{"compound": "Ag6SnSr2", "space_group": "P-3m1", "system": "(10-10) slab, 10.3 Å thick film", "method": "GGA-PBEsol", "calculated E_gap [eV]": 0.00}
{"compound": "F3LiNa2O3W", "space_group": "R3", "method": "HSE", "calculated E_gap [eV]": 5.69}
{"compound": "tetraberyllium boride (Be4B)", "space_group": "P4/nmm", "system": "(100) slab, 5.0 Å thick film", "method": "HISS", "calculated E_gap [eV]": 0.00}
{"compound": "GeS4Sc5", "space_group": "I4/m", "method": "r²SCAN", "calculated E_gap [eV]": 0.00}
{"compound": "RbHgBr3", "space_group": "C2/m", "system": "(110) surface, 8.3 Å film", "method": "HSE", "calculated E_gap [eV]": 3.78}
{"compound": "L12 Rh3V", "system": "(311) slab, 6.8 Å thick film", "method": "HSE", "calculated E_gap [eV]": 0.00}
{"compound": "cesium hexachloroplumbate(IV) (Cs2PbCl6)", "space_group": "P-3m1", "system": "(10-10) slab, 18.9 Å thick film", "method": "r²SCAN", "calculated E_gap [eV]": 1.77}
{"compound": "Pd2Sn", "space_group": "P-62m", "system": "(10-10) slab, 12.8 Å thick film", "observed": "bulk Pd2Sn (C37, Pnma): band gap 0 eV (a metal, no gap)", "method": "BEEF-vdW", "calculated E_gap [eV]": 0.00}